First-principles data

Formula	Symmetry	Case	Theory	Defect formation energy [eV]
Mg$_{14}$GaSn	P4/mmm	neutral oxygen interstitial ($\mathrm{O_{i}}$), 32-atom supercell, referenced to the pure elements	PBEsol	-4.0